Sc4InGaN2 (space group P-6m2) | PET-OMat-S (machine-learned potential) | arithmetic mean of the Voigt and Reuss shear moduli: 65.18 GPa | Young's modulus (Voigt–Reuss–Hill average): 159.0 GPa | elastic modulus C11: 193.8 GPa | elastic modulus C12: 62.90 GPa | elastic modulus C13: 40.59 GPa | elastic modulus C33: 177.4 GPa
Ca4TaNbN6 (space group C2) | PET-OMat-S (machine-learned potential) | arithmetic mean of the Voigt and Reuss shear moduli: 52.90 GPa | Young's modulus (Voigt–Reuss–Hill average): 138.1 GPa | Poisson's ratio from the Hill-averaged bulk and shear moduli: 0.305 | isotropic aggregate VP: 6.414 km/s | transverse wave speed cT in a polycrystalline solid: 3.396 km/s | Debye temperature from elastic wave velocities: 451.9 K